crystal, space group, functional, result
SrAgP3O9, P-1, r²SCAN shifted to the HSE06 gap, refractive index at 589 nm for light polarized at 32° to a 1.63; index of refraction at 589 nm for light polarized 41° from the c-axis 1.64; refractive index at 589 nm for light polarized at 40° to b 1.66
LiNiPt2O6, "C2/m, #12", r²SCAN+U shifted to the HSE06 gap, index of refraction at 589 nm for light polarized 8° from the c-axis 2.18; refractive index nb at 589 nm 3.29; refractive index at 589 nm nearly normal to the bc plane 3.40
K3YNp2S6, "C2/m, #12", r²SCAN+rVV10 shifted to the HSE06 gap, refractive index along c* at a wavelength of 589 nm 2.20; real part of the refractive index for E ∥ a at 589 nm 2.85; refractive index nb at 589 nm 2.88
Sr2MnF6, "P42/mnm, #136", r²SCAN+U shifted to the HSE06 gap, ordinary index no at 589 nm (E ⊥ c) 1.43; index of refraction for c-polarized light (589 nm) 1.46
Gd2W2O9, P21/c, r²SCAN shifted to the HSE06 gap, index of refraction at 589 nm for light polarized 43° from the c-axis 2.19; refractive index nb at 589 nm 2.23; refractive index at 589 nm for light polarized at 25° to a 2.31
Mg2VO3, "Immm, #71", r²SCAN+U shifted to the HSE06 gap, real part of the refractive index for E ∥ a at 589 nm 1.97; refractive index nb at 589 nm 1.93; index of refraction for c-polarized light (589 nm) 1.88
Li4FeRuO6, "C2, #5", r²SCAN+U shifted to the HSE06 gap, refractive index along c* at a wavelength of 589 nm 2.32; refractive index nb at 589 nm 2.58; real part of the refractive index for E ∥ a at 589 nm 2.63
Sr3CoInO6, "R-3c, #167", r²SCAN+U shifted to the HSE06 gap, ordinary index no at 589 nm (E ⊥ c) 2.01; index of refraction for c-polarized light (589 nm) 2.13
Rb3La2NpS6, "C2/m, #12", r²SCAN+rVV10 shifted to the HSE06 gap, refractive index along c* at a wavelength of 589 nm 2.14; refractive index at 589 nm for light polarized at 21° to b 2.53; refractive index at 589 nm for light polarized at 21° to a 2.53
RbKCa2As2, "P4mm, #99", r²SCAN+rVV10 shifted to the HSE06 gap, ordinary index no at 589 nm (E ⊥ c) 2.70; index of refraction for c-polarized light (589 nm) 2.67
Ca2CmSbO6, "Pc, #7", r²SCAN shifted to the HSE06 gap, refractive index at 589 nm nearly normal to the ab plane 1.92; refractive index nb at 589 nm 1.94; refractive index at 589 nm for light polarized at 7° to a 1.95
C13H12AgN3O3, P-1, r²SCAN+rVV10 shifted to the HSE06 gap, refractive index at 589 nm for light polarized at 16° to a 1.58; index of refraction at 589 nm for light polarized 37° from the c-axis 1.91; refractive index at 589 nm for light polarized at 47° to b 2.03
C8H16CaO9P2, "C2/c, #15", r²SCAN+rVV10 shifted to the HSE06 gap, index of refraction at 589 nm for light polarized 51° from the c-axis 1.55; refractive index nb at 589 nm 1.68; refractive index at 589 nm for light polarized at 37° to a 1.74
CsHgSbCl6, "P312, #149", r²SCAN+rVV10 shifted to the HSE06 gap, ordinary index no at 589 nm (E ⊥ c) 1.92; index of refraction for c-polarized light (589 nm) 1.90
C3H19NNa2O12P2, "P-1, #2", r²SCAN+rVV10 shifted to the HSE06 gap, refractive index at 589 nm for light polarized at 40° to b 1.56; index of refraction at 589 nm for light polarized 18° from the c-axis 1.57; refractive index at 589 nm for light polarized at 22° to a 1.58
C26H24N2O10S2Zn, "P-1, #2", r²SCAN+rVV10 shifted to the HSE06 gap, refractive index at 589 nm for light polarized at 40° to a 1.59; index of refraction at 589 nm for light polarized 33° from the c-axis 1.91; refractive index at 589 nm for light polarized at 50° to b 2.11
Rb2PbGeCl6, "P1, #1", r²SCAN+rVV10 shifted to the HSE06 gap, refractive index at 589 nm for light polarized at 4° to a 2.10; refractive index at 589 nm for light polarized at 58° to b 2.11; index of refraction at 589 nm for light polarized 46° from the c-axis 2.24
Cs3HoSb2, "Ibam, #72", r²SCAN+rVV10 shifted to the HSE06 gap, real part of the refractive index for E ∥ a at 589 nm 3.12; refractive index nb at 589 nm 3.17; index of refraction for c-polarized light (589 nm) 3.04
KMgInP2, "C2/m, #12", r²SCAN+rVV10 shifted to the HSE06 gap, index of refraction at 589 nm for light polarized 28° from the c-axis 2.78; refractive index at 589 nm for light polarized at 37° to a 3.04; refractive index nb at 589 nm 3.21
CsKHgBr4, P21/m, r²SCAN+rVV10 shifted to the HSE06 gap, refractive index at 589 nm nearly normal to the bc plane 1.85; refractive index nb at 589 nm 1.86; index of refraction at 589 nm for light polarized 8° from the c-axis 1.87
Fr3Ca2H7, "I4/mmm, #139", r²SCAN shifted to the HSE06 gap, ordinary index no at 589 nm (E ⊥ c) 1.86; index of refraction for c-polarized light (589 nm) 1.85
Mn3Sb5O9I3, "P-1, #2", r²SCAN+U+rVV10 shifted to the HSE06 gap, refractive index at 589 nm for light polarized at 31° to b 2.20; index of refraction at 589 nm for light polarized 42° from the c-axis 2.29; refractive index at 589 nm for light polarized at 31° to a 2.47
Ba2IrF8, "C2/m, #12", r²SCAN shifted to the HSE06 gap, refractive index at 589 nm for light polarized at 10° to b 1.54; index of refraction at 589 nm for light polarized 35° from the c-axis 1.56; refractive index at 589 nm for light polarized at 18° to a 1.61
KZrCl14, "P1, #1", r²SCAN+rVV10 shifted to the HSE06 gap, index of refraction at 589 nm for light polarized 33° from the c-axis 1.65; refractive index at 589 nm for light polarized at 20° to b 1.84; refractive index at 589 nm for light polarized at 37° to a 2.29
K3Sm(BO3)2, "Pnma, #62", r²SCAN shifted to the HSE06 gap, real part of the refractive index for E ∥ a at 589 nm 1.66; refractive index nb at 589 nm 1.64; index of refraction for c-polarized light (589 nm) 1.67
MnTiS4, P2/m, r²SCAN+rVV10 shifted to the HSE06 gap, refractive index nb at 589 nm 3.51; index of refraction at 589 nm for light polarized 40° from the c-axis 3.69; refractive index at 589 nm for light polarized at 39° to a 4.36
ZnAlON, Pmc21, r²SCAN shifted to the HSE06 gap, real part of the refractive index for E ∥ a at 589 nm 1.97; refractive index nb at 589 nm 2.02; index of refraction for c-polarized light (589 nm) 2.04
KSbF5, "Cm, #8", r²SCAN shifted to the HSE06 gap, index of refraction at 589 nm for light polarized 19° from the c-axis 1.45; refractive index nb at 589 nm 1.48; refractive index at 589 nm for light polarized at 33° to a 1.49
AgHgF4, "I4/mcm, #140", r²SCAN shifted to the HSE06 gap, ordinary index no at 589 nm (E ⊥ c) 1.84; index of refraction for c-polarized light (589 nm) 1.99
NiIBr, "P63mc, #186", r²SCAN+U+rVV10 shifted to the HSE06 gap, ordinary index no at 589 nm (E ⊥ c) 2.44; index of refraction for c-polarized light (589 nm) 2.31
RbNaMgCl4, P21/m, r²SCAN+rVV10 shifted to the HSE06 gap, refractive index nb at 589 nm 1.59; real part of the refractive index for E ∥ a at 589 nm 1.60; refractive index along c* at a wavelength of 589 nm 1.60
CsKAgF6, "C2, #5", r²SCAN shifted to the HSE06 gap, refractive index at 589 nm for light polarized at 45° to a 1.64; refractive index nb at 589 nm 1.67; index of refraction at 589 nm for light polarized 44° from the c-axis 1.77